Computed values

r²SCAN+rVV10 run on cubic CoAl(100)/cubic TaN(100) finished: work of separation W_sep = 4.44 J/m2, minimum distance across the interface d_min = 2.13 angstrom, Φ(CoAl) − Φ(TaN) = 1.38 eV